Formula; System; Method; Remark; Result
Ge-monolayer-covered Si(001)-(2×1), H-terminated except at the reaction site; "reaction SnH2* → Sn* + H2(g) (elimination from an adsorbed fragment; the group's H leaves with one of its own H atoms) bridging neighbouring atoms of two dimers in one row (Ge and Ge), 2.36 nm² cell"; transition-state theory on HSE06-D3(BJ)//r²SCAN+rVV10 with a CCSD(T) cluster correction; not checked against measurements; "log10 of the rate coefficient for crossing the barrier, in s⁻¹, at 400 °C 1.3; log10 of the rate coefficient for crossing the barrier, in s⁻¹, at 600 °C 4.1; log10 of the rate coefficient for crossing the barrier, in s⁻¹, at 800 °C 5.9; log10 of the rate coefficient for crossing the barrier, in s⁻¹, at 1000 °C 7.1"
Si(111) with one H on each top Si atom; etch step (*Si)SiF3 → *SiF + SiF2(g) (SiF2 leaving), 1.15 nm² cell; transition-state theory on HSE06-D3(BJ)//r²SCAN+rVV10; "r2SCAN+rVV10 missed its lab check on barriers; the products lie above the transition state"; "log10 of the rate coefficient for barrier crossing in s⁻¹ at 25 °C -24.9; log10 of the rate coefficient for barrier crossing in s⁻¹ at 250 °C -8.5; log10 of the rate coefficient for barrier crossing in s⁻¹ at 600 °C 0.3"
non-crystalline SiO2 with 4.1 surface OH per nm²; reaction OH* + CF3COOH → O2CCF3* + H2O (surface group's replacement), 1.45 nm² cell; transition-state theory on ωB97M-V//r²SCAN+rVV10; "not checked against measurements; one patch of a glass that a learned potential made"; log10 of the rate constant in s⁻¹ from the adsorbed state at 400 °C 2.6